formula, space group, system, theory, remark, "c-axis Arrhenius prefactor of the net-transport diffusivity of formula units, non-tracer [cm²/s]"
CuAl, C2/m, "at stoichiometry, unit cell with monoclinic angle β = 125°", r2SCAN + transition-state theory with r2SCAN vibrations, this method missed its lab check on diffusion in compounds; leaves out a mechanism that could be faster; a lower path may exist, 0.4